orthorhombic strontium tin telluride (Sr$_{3}$SnTe$_{4}$) (Fmm2, no. 42) by r2SCAN+rVV10 with independent particles and HSE06's gap → high-frequency dielectric constant ε$_{∞}$ in the independent-particle approximation 7.97, polarization anisotropy of the absorption onset 1.04 eV, photovoltaic efficiency limit for an absorber thickness of 500 nm 28.1 %, α at λ = 589 nm 11.42 per μm